| compound | space group | case | theory | result |
|---|---|---|---|---|
| Fe8Al2Si | C2/m | (001) surface, 10.6 Å film | r²SCAN | average DOS within approximately ±0.2 eV of the Fermi level 0.686 states/eV per atom; spin polarisation in the vicinity of the Fermi level -39.15 %; maximum local spin moment 2.843 μB |
| MoIr(110) surface | P4/mmm, #123 | d_slab = 9.7 Å | r²SCAN | average DOS within approximately ±0.2 eV of the Fermi level 0.881 states/eV per atom |